Computed values

Within OrbMol (a learned potential, on PBE0 structures), the insertion of SiH(NH2) into H3Si-I is found to have a BE of the complex of 12.74 kJ mol⁻¹, an energy barrier of the insertion reaction of 15.88 kJ mol⁻¹ and a reaction energy ΔE of -155.86 kJ mol⁻¹.

the Al(OH) + H3Si–NH2 insertion reaction was studied in CCSD(T) at the basis limit, where its BE of the complex equals 23.96 kJ mol⁻¹, its energy barrier of the insertion reaction equals 63.60 kJ mol⁻¹ and its reaction energy ΔE equals -115.30 kJ mol⁻¹.

Within OrbMol (a learned potential, on PBE0 structures), the SnHF + H3Si–PH2 insertion reaction is found to have a BE of the complex of 53.66 kJ mol⁻¹ and a reaction energy ΔE of -55.73 kJ mol⁻¹.

Within CCSD(T) at the basis limit, the insertion of Al(OH) into FH2Si-F is found to have a BE of the complex of 10.28 kJ mol⁻¹, an energy barrier of the insertion reaction of 74.93 kJ mol⁻¹ and a reaction energy ΔE of -87.96 kJ mol⁻¹.